Simulation summary

Crystal & Symmetry & System & Functional & Remark & Defect formation energy [eV] \\
\hline
Si2GeN4 & P21/m & neutral Si vacancy (site 2 of 2), 42-atom cell, from the pure elements & SevenNet-l3i5 (machine-learned potential) & - & 11.22 \\
GaAl4As5 & Imm2 & neutral As vacancy (next to 4 Al), 30-atom cell, from the pure elements & PBE+D4 & doubtful: it includes the strain energy of another functional's geometry & 4.08 \\
Al$_2$C$_4$Ta$_3$Ti$_3$ & P3m1 & neutral C self-interstitial, 48-atom supercell, referenced to the pure elements & DFT-PBEsol & - & 1.04 \\
C$_2$MoNb & Pmm2 & neutral missing Mo atom, 32-atom supercell, referenced to the pure elements & DFT-PBEsol & - & 5.34 \\
ordered Ge$_{0.75}$Si$_{0.25}$O$_2$ & C2 & neutral missing O atom (site 3 of 4), 24-atom supercell, referenced to the pure elements & DFT-r2SCAN & - & 4.23 \\
ordered W$_{0.5}$Mo$_{0.5}$Se$_2$ & P$\bar{3}$m1 & neutral Se-on-W antisite defect, 36-atom supercell, referenced to the pure elements & MACE-MPA-0+D3(BJ) (machine-learned potential) & - & 3.93 \\
2H-tungsten(IV) selenide & P6$_3$/mmc & neutral missing W atom, 24-atom supercell, W-rich conditions & DFT (LDA) & doubtful: it includes the strain energy of another functional's geometry & 4.71 \\
Pb3CdSe2Te2 & R-3m & neutral Pb-on-Cd antisite, 32-atom cell, from the pure elements & PET-MAD-S 1.6 (machine-learned potential) & - & -0.07 \\
CaZrTa2O8 & C2 & neutral Ta vacancy (site 2 of 2), 24-atom cell, from the pure elements & DFT-PBEsol & doubtful & 16.60 \\
HfTiW4 & F-43m & neutral Ti vacancy, 24-atom cell, from the pure elements & DFT-PBE & - & 5.74 \\
Ga$_4$Te$_2$SeS & P3m1, No. 156 & neutral Ga-on-Te antisite defect (site 1 of 2), vs. pure elements, 32 atoms/cell & r2SCAN+D3(BJ) & doubtful: it includes the strain energy of another functional's geometry & 2.68 \\
NiRuSi$_2$ & Pmn2$_1$ & neutral missing Ru atom, 32-atom supercell, referenced to the pure elements & DFT (LDA) & doubtful: it includes the strain energy of another functional's geometry & 3.01 \\
MgO$_3$Zn$_2$ & R3 & neutral missing Mg atom (site 1 of 2), 24-atom supercell, referenced to the pure elements & DFT-PBE & doubtful: it includes the strain energy of another functional's geometry & 8.02 \\
Li4Cl3Br & R-3m & neutral Li vacancy (next to 6 Cl), 32-atom cell, from the pure elements & DFT-PBE & - & 4.03 \\
BMg$_6$NZn$_2$ & P4/mmm & neutral B-on-Zn antisite defect, 40-atom supercell, referenced to the pure elements & DFT-PBE & doubtful & 1.83 \\
ordered Ge$_{0.1}$Si$_{0.9}$ & R3m & neutral interstitial Ar atom, 40-atom supercell, Ge-rich conditions & DFT-r2SCAN & doubtful: the cell, or its vacuum, may be too small for this result & 5.91 \\